Calculations on gaseous CoCp(NMe3) (name: (cyclopentadienyl)(trimethylamine)cobalt) with binary-encounter-Bethe (BEB) theory on Hartree-Fock orbitals with an ωB97M-V threshold (remark: not checked against measurements) yield a 50 eV total electron ionisation (EI) cross-section of 23.2 Å², a 70 eV total electron ionisation (EI) cross-section of 25.0 Å², a 100 eV total electron ionisation (EI) cross-section of 24.9 Å², a 200 eV total electron ionisation (EI) cross-section of 20.6 Å², a 500 eV total electron ionisation (EI) cross-section of 12.6 Å² and a 1000 eV total electron ionisation (EI) cross-section of 7.80 Å².
Calculations on gaseous LiH (name: lithium hydride) with binary-encounter-Bethe (BEB) theory on G0W0 levels//ωB97X-D3(BJ) (remark: not checked against measurements) yield a 50 eV total electron ionisation (EI) cross-section of 3.55 Å², a 70 eV total electron ionisation (EI) cross-section of 3.23 Å², a 100 eV total electron ionisation (EI) cross-section of 2.79 Å², a 200 eV total electron ionisation (EI) cross-section of 1.90 Å², a 500 eV total electron ionisation (EI) cross-section of 1.01 Å² and a 1000 eV total electron ionisation (EI) cross-section of 0.588 Å².